Simulation summary

compound; symmetry; theory; result
Ba2AgSb; Amm2, no. 38; r2SCAN+rVV10; "Sb 5p electron count per atom (filled states) 4.9; occupied Sb 5p band center relative to the Fermi level -1.54 eV"
Ru2GeSi; P4/mmm; DFT (r2SCAN); "Ru 4d electron count per atom (filled states) 7.5; occupied Ru 4d band center relative to the Fermi level -3.36 eV; Ge 4s electron count per atom (filled states) 1.2; occupied Ge 4s band center relative to the Fermi level -10.47 eV; Ge 4p electron count per atom (filled states) 2.5; occupied Ge 4p band center relative to the Fermi level -5.50 eV"
Sc4CuZnAl2; R-3m, no. 166; DFT (r2SCAN); "Al 3p electron count per atom (filled states) 2.9; occupied Al 3p band center relative to the Fermi level -2.16 eV"
ScHCl; R-3m, no. 166; r2SCAN+rVV10; "Sc 3d electron count per atom (filled states) 1.8; occupied Sc 3d band center relative to the Fermi level -3.88 eV; H 1s electron count per atom (filled states) 1.2; occupied H 1s band center relative to the Fermi level -6.52 eV; Cl 3p electron count per atom (filled states) 5.4; occupied Cl 3p band center relative to the Fermi level -6.13 eV"
Ti2PdAuAl2; P-6m2; DFT (r2SCAN); "Ti 3d electron count per atom (filled states) 2.8; occupied Ti 3d band center relative to the Fermi level -1.75 eV; Pd 4d electron count per atom (filled states) 9.2; occupied Pd 4d band center relative to the Fermi level -3.93 eV; Au 5d electron count per atom (filled states) 9.5; occupied Au 5d band center relative to the Fermi level -5.92 eV"
LiMgPS4; I-4, no. 82; DFT (r2SCAN); "P 3p electron count per atom (filled states) 2.8; S 3p electron count per atom (filled states) 4.8; normalized first moment of the occupied S 3p projected density of states about the VBM -1.95 eV"
NaCa4(BO3)3; Ama2, no. 40; DFT (r2SCAN); "B 2p electron count per atom (filled states) 1.1; normalized first moment of the occupied B 2p projected density of states about the VBM -4.16 eV; O 2p electron count per atom (filled states) 5.1; normalized first moment of the occupied O 2p projected density of states about the VBM -2.46 eV"
La3Pd2Al4; C2/m; DFT (r2SCAN); "Al 3p electron count per atom (filled states) 2.0; occupied Al 3p band center relative to the Fermi level -2.08 eV"